Computed values

compound & space group & case & functional & remark & result \\
\hline
tetragonal ZnMg₄Se₅ & I4̄ & temperature: 300 & r2SCAN+rVV10 & - & lattice contribution to the c-axis thermal conductivity at 300 K from Boltzmann transport theory at the r2SCAN level 13.58 W/m·K \\
tetragonal SnNbHf & I4/mmm & - & r2SCAN+rVV10 & - & density 10.45 g cm⁻³; E_hull (compound itself excluded from the hull) 3 meV/atom; cohesive energy per atom 6.02 eV/atom; density of states at the Fermi level 0.41 per eV per atom \\
tetragonal UAgF₆ & P4₂/m & - & r2SCAN+U & - & net magnetization 0.0 Bohr magnetons per atom \\
ordered inverse spinel TiMn₂O₄ & - & temperature: 300, grain: 50, mass of: Mn, mass: 24.0 & Boltzmann equation in r2SCAN+U, with Mn's mass set to 24 & without scattering by spins & κ_l,avg (300 K, BTE, r2SCAN+U, mass of one element modified) 7.74 W/m·K; lattice thermal conductivity along the most conductive direction at 300 K from the Boltzmann transport equation (r2SCAN+U, atomic mass of one element changed) 8.06 W/m·K; smallest principal value of the lattice thermal conductivity tensor at 300 K from the Boltzmann transport equation with r²SCAN+U and a modified mass for one element 7.57 W/m·K; lattice thermal conductivity anisotropy ratio κ_max/κ_min at 300 K (BTE, r2SCAN+U, one element's mass changed) 1.06; average isotopically pure lattice thermal conductivity at 300 K (BTE, r2SCAN+U, atomic mass of one element modified) 7.75 W/m·K; a-axis lattice thermal conductivity at 300 K (BTE, r2SCAN+U, atomic mass of one element modified) 7.57 W/m·K \\
chalcopyrite GaAgS₂(102) slab & - & - & r2SCAN & - & surface energy per unit area 0.5 J/m2 \\
trigonal ZrSe₂ & P3̄m1 & - & r2SCAN's bands fitted to HSE06's (with spin-orbit coupling) & - & electronic band gap used (HSE06 hybrid functional, spin-orbit effects included) 0.42 eV \\
TaVGeC & P-3m1 & - & the bands' velocities (r2SCAN, with PBEsol's spin-orbit correction) & - & r2SCAN plasma frequency 4.36 eV \\
orthorhombic AlCuSeS & I2₁2₁2₁ & temperature: 600, carriers: holes, doping: 19 & r2SCAN & - & hole mobility μ_h at 600 K along the second-highest-mobility axis (AMSET) 6 cm²/Vs; POP share of the total hole scattering rate at 600 K (pure crystal) 98 %; Fröhlich scattering rate for holes in the pristine material at 600 K 141.8 per ps; hole mobility at p = 10¹⁹ cm⁻³ and 600 K (AMSET) 4 cm²/Vs; hole conductivity σ_p from AMSET (10¹⁹ holes/cm³, 600 K) 7 S/cm; p-type PF_max (AMSET, best axis, 600 K) 16.6 μW/(cm K²) \\
double perovskite RuGdSr₂O₆ & - & - & Meep, on r2SCAN with the gap of HSE06 & - & WGP extinction ratio at 365 nm 7.2 dB; 365 nm transmittance as a wire-grid polarizer 80 % \\
trigonal Ta₂Zn₄O₉ & P3̄c1 & - & HSE06 & - & BTE-calculated a-axis lattice thermal conductivity κ_L at T = 300 K at the HSE06 level 2.67 W/m·K; BTE-calculated LTC along the b axis at 300 K using HSE06 2.67 W/m·K; lattice thermal conductivity along the c axis at 300 K (BTE, HSE06) 3.03 W/m·K; cutoff MFP giving half of the total lattice thermal conductivity at 300 K by the BTE with the HSE06 hybrid functional 22.5 nm; isotopically pure mean κ_L at 300 K (HSE06, BTE) 2.83 W/m·K; Γ_4ph/Γ_total of heat-carrying modes (300 K, BTE, HSE06) 16.0 % \\
orthorhombic Ni₂Sc₂Ge₃ & Cmcm & - & r2SCAN & - & density 6.42 g cm⁻³; E_hull (compound itself excluded from the hull) 16 meV/atom; cohesive energy per atom 4.85 eV/atom; density of states at the Fermi level 0.44 per eV per atom \\
orthorhombic TaLu₃O₇ & C222₁ & - & r2SCANh & - & theoretical E_gap 4.8 eV \\
tetragonal VSr₂O₄ & I4/mmm & - & r2SCANh & - & largest atom-resolved magnetic moment 0.76 μ_B; spontaneous magnetization 0.00 T; E(lowest non-FM order) − E(FM) -35 meV per magnetic atom \\
Ni2TiIn & Fm-3m & - & r2SCAN & - & net magnetization 0.0 Bohr magnetons per atom \\
monoclinic V₂ScO₆ & Cm & temperature: 300 & HSE06 & without scattering by spins & phonon thermal conductivity in the direction of highest conductivity at 300 K from HSE06 Boltzmann transport calculations 3.49 W/m·K; isotopically pure mean κ_L at 300 K (HSE06, BTE) 2.77 W/m·K; BTE-calculated a-axis lattice thermal conductivity κ_L at T = 300 K at the HSE06 level 2.38 W/m·K; BTE-calculated LTC along the b axis at 300 K using HSE06 3.06 W/m·K; lattice thermal conductivity along the c axis at 300 K (BTE, HSE06) 3.09 W/m·K \\
orthorhombic Ir₅CrMo₂ & Amm2 & - & r2SCAN & - & net magnetization 0.0 Bohr magnetons per atom \\